DFT results

| crystal | symmetry | system | method | remark | result |
|---|---|---|---|---|---|
| molybdenum | Im-3m | substrate-free layer, 0.18 nm thick, parallel to the (111) plane, 2 atomic layers, 300 K, current along [1-21] | RPBE on rescaled r2SCAN geometries | not checked against measurements | ballistic conductance per width (Fermi level shifted by -0.2 eV) 0.000 G₀/nm; ballistic conductance per width (Fermi level shifted by -0.1 eV) 0.000 G₀/nm; ballistic conductance per width (Fermi level shifted by +0.1 eV) 0.000 G₀/nm; ballistic conductance per width (Fermi level shifted by +0.2 eV) 0.000 G₀/nm |
| IrAl | Pm-3m | substrate-free layer, 1.06 nm thick, parallel to the (110) plane, 5 atomic layers, with 7.9 N atoms/nm² adsorbed in an ordered layer on the top face, 300 K, current along [001] | PBEsol + non-self-consistent spin-orbit coupling on rescaled r2SCAN geometries | not checked against measurements | ballistic conductance per width (Fermi level shifted by -0.2 eV) 10.6 G₀/nm; ballistic conductance per width (Fermi level shifted by -0.1 eV) 9.97 G₀/nm; ballistic conductance per width (Fermi level shifted by +0.1 eV) 8.45 G₀/nm; ballistic conductance per width (Fermi level shifted by +0.2 eV) 8.33 G₀/nm |
| tungsten disilicide | I4/mmm | substrate-free layer, 1.36 nm thick, parallel to the (110) plane, 6 atomic layers, 300 K, current along [1-1-1] | r²SCAN | not checked against measurements | ballistic conductance per width 7.12 G₀/nm; ballistic conductance per cross-sectional area 0.404 ×10¹⁵ S/m²; ratio to the bulk's ballistic conductance per area 2.65; ratio to the bulk's conductivity (at the same constant relaxation time) 1.18 |
| MoP | P-6m2 | free-standing 0.8 nm thick (0001) film, 5 atomic layers, both faces Mo-terminated, with 5.5 O atoms/nm² adsorbed in an ordered layer on the top face, 300 K, current along [1-100] | PBEsol + non-self-consistent spin-orbit coupling on rescaled r2SCAN geometries | not checked against measurements | ballistic conductance per width 6.73 G₀/nm; ballistic conductance per cross-sectional area 0.661 ×10¹⁵ S/m²; ratio to the bulk's ballistic conductance per area 1.07; ratio to the bulk's conductivity (at the same constant relaxation time) 0.476 |
| titanium disilicide | Fddd | substrate-free layer, 1.07 nm thick, parallel to the (001) plane, with a the shortest axis and c the longest, 5 atomic layers, with 5.1 H atoms/nm² adsorbed in an ordered layer on the top face, 300 K, current along [1-10] | r²SCAN | not checked against measurements | ballistic conductance per width (Fermi level shifted by -0.2 eV) 5.56 G₀/nm; ballistic conductance per width (Fermi level shifted by -0.1 eV) 4.89 G₀/nm; ballistic conductance per width (Fermi level shifted by +0.1 eV) 4.87 G₀/nm; ballistic conductance per width (Fermi level shifted by +0.2 eV) 6.08 G₀/nm |
| CuAl2 | I4/mcm | free-standing 0.57 nm thick (110) film, 5 atomic layers, both faces Al-terminated and cut 1.35 Å above the next Al layer, with 4.9 O atoms/nm² adsorbed in an ordered layer on the top face, 300 K, current along [1-1-1] | r²SCAN | not checked against measurements | ballistic conductance per width 2.64 G₀/nm; ballistic conductance per cross-sectional area 0.362 ×10¹⁵ S/m²; ratio to the bulk's ballistic conductance per area 0.379; ratio to the bulk's conductivity (at the same constant relaxation time) 0.269; ratio to the clean film's ballistic conductance (along the same crystal direction) 0.341 |
| molybdenum disilicide | I4/mmm | substrate-free layer, 0.59 nm thick, parallel to the (101) plane, 6 atomic layers, both faces Si-terminated and cut 0.99 Å above the next Mo layer, with 7.4 H atoms/nm² adsorbed in an ordered layer on the top face, 300 K, current along [1-1-1] | r²SCAN | not checked against measurements | ballistic conductance per width (Fermi level shifted by -0.2 eV) 2.16 G₀/nm; ballistic conductance per width (Fermi level shifted by -0.1 eV) 2.59 G₀/nm; ballistic conductance per width (Fermi level shifted by +0.1 eV) 2.92 G₀/nm; ballistic conductance per width (Fermi level shifted by +0.2 eV) 2.64 G₀/nm |
| copper | Fm-3m | substrate-free layer, 1.86 nm thick, parallel to the (111) plane, 9 atomic layers, with 9 F atoms/nm² adsorbed in an ordered layer on the top face, 300 K, current along [1-21] | RPBE on rescaled r2SCAN geometries | not checked against measurements | ballistic conductance per width (Fermi level shifted by -0.2 eV) 23.0 G₀/nm; ballistic conductance per width (Fermi level shifted by -0.1 eV) 23.4 G₀/nm; ballistic conductance per width (Fermi level shifted by +0.1 eV) 22.0 G₀/nm; ballistic conductance per width (Fermi level shifted by +0.2 eV) 22.2 G₀/nm |
| cobalt disilicide | Fm-3m | substrate-free layer, 1.13 nm thick, parallel to the (110) plane, 6 atomic layers, with 5 F atoms/nm² adsorbed in an ordered layer on the top face, 300 K, current along [1-10] | r²SCAN | not checked against measurements | ballistic conductance per width (Fermi level shifted by -0.2 eV) 8.30 G₀/nm; ballistic conductance per width (Fermi level shifted by -0.1 eV) 8.01 G₀/nm; ballistic conductance per width (Fermi level shifted by +0.1 eV) 8.93 G₀/nm; ballistic conductance per width (Fermi level shifted by +0.2 eV) 8.53 G₀/nm |
| RuAl | Pm-3m | free-standing 0.75 nm thick (100) film, 5 atomic layers, both faces Al-terminated, with 5.6 F atoms/nm² adsorbed in an ordered layer on the top face, 300 K, current along [011] | PBEsol on rescaled r2SCAN geometries | not checked against measurements | ballistic conductance per width (Fermi level shifted by -0.2 eV) 8.22 G₀/nm; ballistic conductance per width (Fermi level shifted by -0.1 eV) 7.39 G₀/nm; ballistic conductance per width (Fermi level shifted by +0.1 eV) 5.42 G₀/nm; ballistic conductance per width (Fermi level shifted by +0.2 eV) 5.33 G₀/nm |
| rhodium aluminide | Pm-3m | substrate-free layer, 3.13 nm thick, parallel to the (100) plane, 21 atomic layers, both faces Al-terminated, 300 K, current along [010] | r²SCAN | not checked against measurements; magnetic here, unlike the bulk, perhaps spuriously | ballistic conductance per width (Fermi level shifted by -0.2 eV) 17.7 G₀/nm; ballistic conductance per width (Fermi level shifted by -0.1 eV) 19.3 G₀/nm; ballistic conductance per width (Fermi level shifted by +0.1 eV) 22.3 G₀/nm; ballistic conductance per width (Fermi level shifted by +0.2 eV) 24.6 G₀/nm |
| iridium | Fm-3m | substrate-free layer, 1.36 nm thick, parallel to the (110) plane, 10 atomic layers, 300 K, current along [001] | PBEsol + non-self-consistent spin-orbit coupling on rescaled r2SCAN geometries | not checked against measurements | ballistic conductance per width (Fermi level shifted by -0.2 eV) 16.3 G₀/nm; ballistic conductance per width (Fermi level shifted by -0.1 eV) 17.5 G₀/nm; ballistic conductance per width (Fermi level shifted by +0.1 eV) 18.3 G₀/nm; ballistic conductance per width (Fermi level shifted by +0.2 eV) 18.2 G₀/nm |